Calculated properties

* a-Ga0.52Sn0.29Si0.19O1.74: DFT-r2SCAN (remark: a learned potential made the glass) dielectric constant κ (static) 10.2
* a-Hf0.78Ti0.17Al0.05O1.975: r2SCAN with HSE06's shift (remark: a learned potential made the glass) calculated Tauc gap 4.37 eV, index of refraction (n) for 633 nm light 2.153
* amorphous Al50B45Zr5 oxide: DFT-r2SCAN (remark: a learned potential made the glass) dielectric constant κ (static) 6.51
* a-HfLaOxNy (Hf:La = 70:30, O:N = 69:31): r2SCAN+rVV10 (remark: a learned potential made the glass) mass density (ρ) 8.522 g/cm³, E-modulus 122 GPa, average cation coordination 6.03, bond length (mean) 2.251 Å, energy of formation ΔE_f -3.07 eV atom⁻¹
* amorphous Zr61Hf20Y19 oxynitride with 50% N: r2SCAN with HSE06's shift (remark: a learned potential made the glass) calculated Tauc gap 3.11 eV, index of refraction (n) for 633 nm light 2.503
* amorphous Zr38Nb33Hf29 oxide: r2SCAN with HSE06's shift (remark: a learned potential made the glass) calculated Tauc gap 4.36 eV, index of refraction (n) for 633 nm light 2.195
* amorphous Ta52Zn19Ti17Ge12 oxide: r2SCAN with HSE06's shift (remark: a learned potential made the glass) calculated Tauc gap 4.50 eV, index of refraction (n) for 633 nm light 2.086
* a-Zr0.55Y0.45O1.775: DFT-r2SCAN (remark: a learned potential made the glass) dielectric constant κ (static) 20.5
* a-Sn0.57Zn0.24In0.11Ga0.08O1.665: r2SCAN with HSE06's shift (remark: a learned potential made the glass) index of refraction (n) for 633 nm light 2.065
* amorphous B53Si41P6 oxide: DFT-r2SCAN (remark: a learned potential made the glass) dielectric constant κ (static) 3.69
* a-Zr0.8Nb0.2O2.1: r2SCAN+rVV10 (remark: a learned potential made the glass) mass density (ρ) 5.333 g/cm³, E-modulus 127 GPa, average cation coordination 6.41, bond length (mean) 2.105 Å, energy of formation ΔE_f -3.48 eV atom⁻¹
* amorphous Sb27Ge15Si12Se46: DFT-r2SCAN (remark: a learned potential made the glass) dielectric constant κ (static) 14.6
* a-Sn0.72Mg0.28O1.72: r2SCAN with HSE06's shift (remark: a learned potential made the glass) calculated Tauc gap 2.68 eV, index of refraction (n) for 633 nm light 1.968
* a-Sb0.08Te0.75Se0.17: r2SCAN with HSE06's shift (remark: a learned potential made the glass) index of refraction (n) for 1550 nm light 4.688
* amorphous Si65Ca26Al9 oxynitride with 44% N: DFT-r2SCAN (remark: a learned potential made the glass) dielectric constant κ (static) 9.29
* amorphous Si92Al8 oxynitride with 42% N: r2SCAN with HSE06's shift (remark: a learned potential made the glass) calculated Tauc gap 5.46 eV, index of refraction (n) for 633 nm light 1.746
* a-Si0.27Ta0.27Zr0.24La0.22O2.025: r2SCAN with HSE06's shift (remark: a learned potential made the glass) calculated Tauc gap 5.16 eV, index of refraction (n) for 633 nm light 1.945
* a-B–N–H (40 at.% B, 29 at.% N and 31 at.% H, 2.009 g/cc): DFT-r2SCAN (remark: a learned potential made the glass) dielectric constant κ (static) 6.06
* amorphous Sb28Si20Te30Se22: r2SCAN+rVV10 (remark: a learned potential made the glass) mass density (ρ) 4.755 g/cm³, E-modulus 18.9 GPa, mean number of nearest neighbours 2.73, bond length (mean) 2.611 Å, energy of formation ΔE_f -0.0879 eV atom⁻¹
* a-Si0.3Se0.32S0.38: r2SCAN with HSE06's shift (remark: a learned potential made the glass; this method failed a lab check: Tauc gap, between like materials) calculated Tauc gap 2.89 eV
* a-Ta0.93Zn0.07O2.395: DFT-r2SCAN (remark: a learned potential made the glass) dielectric constant κ (static) 20.2
* amorphous Zn33Mg30In29Hf8 oxide: r2SCAN with HSE06's shift (remark: a learned potential made the glass) index of refraction (n) for 633 nm light 1.976
* a-Hf0.73Si0.22Ta0.05O2.025: r2SCAN+rVV10 (remark: a learned potential made the glass) mass density (ρ) 7.807 g/cm³, E-modulus 137 GPa, average cation coordination 5.80, bond length (mean) 2.030 Å, energy of formation ΔE_f -3.50 eV atom⁻¹
* a-Ge0.23Sb0.11Se0.66: DFT-r2SCAN (remark: a learned potential made the glass) dielectric constant κ (static) 11.1